Simulation summary

When dissociation of adsorbed CH3NH into CH3N* and H* on Al-terminated Ni2Al3(10-11) is calculated with harmonic transition-state theory on optB88-vdW//rev-vdW-DF2 (remark: the same calculation in rev-vdW-DF2 missed its lab check on barriers), the log10 of the forward rate constant in s⁻¹ (200 °C) is -0.2, the log10 of the forward rate constant in s⁻¹ (300 °C) is 2.3, the log10 of the forward rate constant in s⁻¹ (400 °C) is 4.0 and the log10 of the backward rate constant in s⁻¹ (300 °C, per site at unit coverages) is -0.3.

When a C atom (bonded to O and S, and to O of the surface) of intact adsorbed COS on clean α-Al2O3(0001) (0.73 nm⁻² coverage) is calculated with r²SCAN on r²SCAN+rVV10 geometries, the Bader charge of C (ground state) is 1.31 e.

When the TS for gas-phase activation of HBr by W(CO)5 via oxidative addition to form WHBr(CO)5 (step 2 of 2 along the singlet reaction coordinate) is calculated with ωB97X-D3(BJ), the Br-H distance (bond that the reaction breaks) is 1.72 Å, the Br-H Mayer bond order (bond that the reaction breaks) is 0.42, the W-Br distance (bond that the reaction forms) is 2.71 Å, the W-Br Mayer bond order (bond that the reaction forms) is 0.52, the W-H distance (bond that the reaction forms) is 1.82 Å and the W-H Mayer bond order (bond that the reaction forms) is 0.44.

We ran r²SCAN+rVV10 on O adsorbed on clean Pd(111), coverage 11.4 nm⁻² (lateral cell area of 0.79 nm²) (remark: a rebuilt layer, which a real surface needn't reach; its electronic state is in doubt; r2SCAN+rVV10's magnetism here may be an artefact) and found that its mean Bader charge (added O bonded to 3 Pd) is -0.73 e and its mean O-Pd bond length (added O bonded to 3 Pd) is 1.970 Å.

We ran DFT-PBEsol on the band of the Si-O stretch of OH bonded to Si (mixed with the bend of OH bonded to Si; motion of the slab's own bonds; 5 modes per cell) at the reacting site before the step O-SiMe3* + AlMe3 → O-AlMe2* + SiMe4 (earlier: SiMe3(NMe2) binds at O-H and loses NMe2 as HNMe2) on α-cristobalite SiO2(101) slab bearing 4.9 single silanols (≡Si-OH) per square nanometer of surface (lateral cell size 1.6 nm²) and found that its mean length of the stretching bonds is 1.640 Å.

When Ru diffusion along the Σ3 (111)[1-10] symmetric tilt grain boundary in fcc Ir is calculated with DFT-PBEsol (remark: the same calculation in r2SCAN missed its lab check), the activation energy including any defect formation (along [1-10]) is 4.11 eV and the activation energy including any defect formation (along [11-2]) is 4.11 eV.

We ran DFT-PBEsol on the band of the Ge-H stretch of GeH bonded to three Si (one mode per cell) at the reacting site before the step O-H* + HfCl4 → O-HfCl3* + HCl on Si0.5Ge0.5(100), with OH on each dimer's Si and H on its Ge, on alternate sides of the row (1.2 nm² cell) (remark: one random arrangement of the alloy) and found that its harmonic wavenumber is 1985 cm-1.

When Mg diffusion by exchange with a vacancy in hexagonal titanium diboride [P6/mmm] (Ti-site substitutional–vacancy pair, vacancy also on the Ti site) is calculated with RPBE on r²SCAN geometries (remark: not checked against measurements; may not be converged with the cell's size), the solute-vacancy binding energy (positive if they attract) is -0.22 eV.

We ran PBEsol on HSE06 geometries on interstitial H (charge +1; 4.6 Å into the amorphous Hf0.5Zr0.5O2 from the interface; nearest its centre are H at 0.0 Å, O at 1.0 Å and O at 2.2 Å) in a stack of all-amorphous Hf0.5Zr0.5O2-on-SiO2 stack (remark: atoms' shifts narrowly missed their lab check; one small model of the interface) and found that its initial-state Hf 4f binding-energy shift caused by the defect (one atom 2.7 Å from the defect's centre, the higher in value of 2 sorts there) is 0.40 eV, its initial-state O 1s binding-energy shift caused by the defect (one atom 2.8 Å from the defect's centre) is 0.18 eV, its initial-state Hf 4f binding-energy shift caused by the defect (one atom 2.8 Å from the defect's centre) is 0.25 eV, its initial-state O 1s binding-energy shift caused by the defect (one atom 3.0 Å from the defect's centre) is 0.13 eV, its initial-state Zr 3d binding-energy shift caused by the defect (mean over 2 atoms 3.1 Å from the defect's centre) is 0.17 eV and its initial-state O 1s binding-energy shift caused by the defect (one atom 3.1 Å from the defect's centre) is 0.15 eV.

When a B-for-Nb substitution (B_Nb) in ferroelectric LN is calculated with DFT-r2SCAN (remark: the spin is unsure), the unpaired electrons (charge +4) is 0.0, the unpaired electrons (charge +3) is 1, the unpaired electrons (charge -2) is 0.0 and the local moment on the B atom (charge +3, in its PAW sphere) is 0.00 μB.

When Au on Si's site next to Te on Si's site in diamond cubic Si [Fd-3m] (charge +1, spin 1, about C3v symmetry, nucleus: Si with 4 Si at 2.32 to 2.36 Å, 3.69 Å from the atom with the most spin, mean of 3 alike) is calculated with DFT-HSE06 (remark: the ground state is unsure; the isotropic part lacks core polarization), the isotropic ²⁹Si hyperfine coupling a is 3.18 MHz and the axial ²⁹Si hyperfine coupling b (A∥ = a + 2b) is -0.49 MHz.

We ran optB88-vdW//rev-vdW-DF2 on Rh–CH3C(O)CHC(CH2)O bond cleavage in adsorbed Rh(CH3C(O)CHC(CH2)O) on Rh(100), with both fragments staying adsorbed (remark: the same calculation in rev-vdW-DF2 missed its lab check; the barrier may be too low, as DFT didn't follow the whole path; an earlier saddle may be higher) and found that its activation barrier from the adsorbed reactant is 0.96 eV.